First-principles data

Q: What does GGA-PBEsol give for wurtzite ZnO with Ga on 8.33% of the cation sites and compensating vacancies on 4.17% of the cation sites (stress-free, one quasi-random Zn42Ga4O48 cell, single domain) (remark: not checked against measurements; the gap is narrow, which makes responses unsure)?
A: The piezoelectric tensor component e<sub>33</sub> is 1.23 C/m², the piezoelectric tensor component e<sub>31</sub> is -0.62 C/m², the piezoelectric tensor component e<sub>15</sub> is -0.46 C/m² and the e<sub>31</sub>,f is -1.22 C/m².

Task: estimate the B2GP-PLYP-D3(BJ)//ωB97X-D3(BJ) result for the gas-phase dissociative ionization e⁻ + GaMe2(CH2tBu) → GaMe(CH2tBu)⁺ + CH3 + 2 e⁻ (remark: not checked against measurements).
Answer: thermodynamic energy threshold E<sub>thr</sub> at 0 K 8.72 eV

Q: What does r2SCAN-D4/SMD//B3LYP-D4 with 12 explicit outer waters give for the ligand substitution [Cu(H<sub>2</sub>O)<sub>4</sub>]⁺ + NO<sub>3</sub>⁻ → [Cu(NO<sub>3</sub>)(H<sub>2</sub>O)<sub>3</sub>] + H<sub>2</sub>O in aqueous solution (ligand, in any protonation state: nitrate) (remark: the same calculation in ωB97M-V/SMD missed its lab check; the method's mean absolute error on like measurements is 1.9 log units)?
A: The log K for binding at 25 °C is 1.8.

Q: What does ωB97M-V/SMD//B3LYP-D4 give for Ge(OH)<sub>3</sub>-OSi(OH)<sub>3</sub> + F⁻(aq) (Ge–O cleavage, SiGe oxide cluster model) (extra explicit waters: 3, etchant: 1 M, mechanism: associative) (remark: this method missed its lab check; the change with temperature is unreliable)?
A: The Gibbs free energy of activation ΔG‡ at 80 °C for the greatest climb from the reactants or any previously reached minimum is 65.5 kJ mol⁻¹ and the log₁₀(k<sub>TST</sub>/s⁻¹) per bond (80 °C, [etchant] = 1 M) is 3.2.

Q: What does B2GP-PLYP-D3(BJ)//ωB97X-D3(BJ) give for the gas-phase dissociative electron attachment e⁻ + InH2(NEtMe) → InH2⁻ + NEtMe (remark: not checked against measurements)?
A: The thermodynamic energy threshold E<sub>thr</sub> at 0 K is 1.43 eV.

Task: estimate the PBEsol + Landauer transport result for MoSi<sub>2</sub> (C11b structure) with Mo replaced by P at the (112)[1-10] STGB (2.44 at/nm² of solute) (remark: the same calculation in r2SCAN missed its lab check on pure metals' clean boundaries; may not be converged; sensitive to the cell, as the crystal has few channels).
Answer: excess specific resistance relative to the clean boundary 10.8 fΩ m², resistance-area product 24.5 fΩ m², average probability of electron reflection 78.0 % and conductance per area from the Landauer formula 0.03179 ×10¹⁵ S/m²

Task: estimate the r2SCAN molecular dynamics result for one impact of a neutral 35 eV Ar atom on fluorinated monoclinic HfO<sub>2</sub>(-111) surface with 18.3 F atoms per nm² (incident along the normal, aimed at a point 0.1 Å from the middle of the widest gap between the top atoms, on a line that passes 1.73 Å from F 1.0 Å above the top and 1.85 Å from F 0.3 Å above the top, slab at 0 K) (remark: not checked against measurements; one trajectory, not a mean).
Answer: kinetic energy retained by the reflected argon 10.91 eV, fraction of incident energy retained by the reflected Ar 31.2 %, exit angle of the scattered Ar from the surface normal 20 ° and Ar scattering angle on reflection (0 = undeflected) 160 °

Task: estimate the PBE0-D3(BJ)//ωB97X-D3(BJ) result for the gas-phase dissociative ionization e⁻ + InHEt2 → InHEt⁺ + C2H5 + 2 e⁻ (remark: not checked against measurements).
Answer: thermodynamic energy threshold E<sub>thr</sub> at 0 K 8.45 eV

Q: What does r2SCAN+rVV10 give for the reaction Si-O + CH3OH → Si-OCH3 + H-O of one molecule with one Si-O bond in Si<sub>27</sub>C<sub>18</sub>O<sub>45</sub>H<sub>54</sub> supercell representing low-k OSG (SiCOH) with 2 terminal methyls per 3 Si (at one 1.63 Å bond picked for a low transition state and for a low product, with the attacked Si bonded to 4 O, and the leaving O to 2 Si at an angle of 126° to the bond, in the product) (remark: the glass is a bond-switching model)?
A: The QTAIM charge of the attacked Si center is 3.25 e, the leaving O Bader charge is -1.46 e, the net atomic charge of the molecule's O from Bader analysis is -1.40 e and the Bader charge q(H) of the transferred atom is 0.65 e.

Task: estimate the HSE06 result for orthorhombic K<sub>4</sub>P<sub>3</sub> [No. 63] (r2SCAN-relaxed structure, a < b < c) (remark: without dispersion, so weakly bound layers or chains may lie too far apart).
Answer: mean Fermi velocity v<sub>F</sub> 3.72 ×10⁵ m/s

Task: estimate the r2SCAN + Boltzmann transport with a constant relaxation time result for orthorhombic RhAs [No. 62] (at the r2SCAN equilibrium geometry, lattice constants ordered b < a < c) (remark: this method missed its lab check on Hall coefficients for a constant mean free path; the mean Hall coefficient's sign depends on the scattering that is assumed).
Answer: ordinary Hall effect (OHE) coefficient in a weak a-axis magnetic field at 295 K (negative for electrons) 2.18 ×10⁻¹⁰ m³/C, ordinary Hall coefficient for B ∥ b and ω<sub>cτ</sub> ≪ 1 at 295 K (R<sub>H</sub> < 0 for electrons) -0.118 ×10⁻¹⁰ m³/C, ordinary part of the weak-field Hall coefficient at 295 K for H//c (R<sub>H</sub> < 0 if electron-like) 7.21 ×10⁻¹⁰ m³/C and ordinary Hall effect (OHE) coefficient averaged over orientations at 295 K (weak field, negative for electrons) 3.09 ×10⁻¹⁰ m³/C

Q: What does optB88-vdW//rev-vdW-DF2 give for the reaction AlCl2* → AlCl* + Cl* on W(110) (remark: the same calculation in rev-vdW-DF2 missed its lab check; a pose with a barely broken bond is lower)?
A: The intrinsic activation energy of the surface step, from the adsorbed reactant is 0.02 eV.

Q: What does r2SCAN+rVV10 with HSE06 band edges give for Sb on Mo's site in 2H-MoS2 [P63/mmc] (remark: this method missed its lab check on levels)?
A: The zero-phonon line (ZPL) for electron capture at q = 0 is 1.15 eV, the relaxation energy for electron capture in charge state 0 is 0.04 eV and the luminescence band width at 300 K for capture of an electron by the defect with charge 0 is 0.11 eV.

Q: What does HSE06 give for O vacancy near the amorphous SiO<sub>2</sub>/amorphous InGaZnO<sub>4</sub> interface (model 2) (mixed In/Si coordination (2 In, 1 Si), 0.4 Å inside a-SiO<sub>2</sub> from interface 1) (remark: one site in one model; includes a wider rearrangement of the stack; this method missed its lab check)?
A: The U_eff = E(q+1) + E(q−1) − 2E(q) at q = +1 is -0.33 eV.

Q: What does rev-vdW-DF2 give for the reaction SiCl2F2* → SiClF2* + Cl* on Co/Si-terminated CoSi(100) (remark: not checked against measurements; an adsorbed state has a lower form, perhaps behind a barrier)?
A: The reaction energy E<sub>rxn</sub>, non-interacting separate adsorbates is -1.13 eV.

Q: What does ωB97M-V/SMD//B3LYP-D4 give for the CH<sub>3</sub>C(O)OOH + SiHF(GeH<sub>3</sub>)<sub>2</sub> reaction yielding CH<sub>3</sub>COOH + SiF(OH)(GeH<sub>3</sub>)<sub>2</sub> in water (solutes in molecular (undissociated) form, 1 M in pure water, implicit solvation only) (remark: checked against only a few measurements)?
A: The ΔG at 25 °C is -438.0 kJ mol⁻¹ and the Δ<sub>r</sub>E (electronic) is -446.6 kJ mol⁻¹.